[DFT-r2SCAN] GaGeO3 (space group #162), neutral Ga vacancy (VGa): change of the net moment by a vacancy = 1 μB
[r2SCAN+rVV10] CaCu2P2 (space group #139): theoretical band gap = 0.00 eV
[DFT-r2SCAN] (001) layered perovskite Sr2RuO4 surface: surface energy = 0.78 J/m2
[DFT-r2SCAN] (301) Co4Ni5 surface (space group #139): surface energy = 2.23 J/m2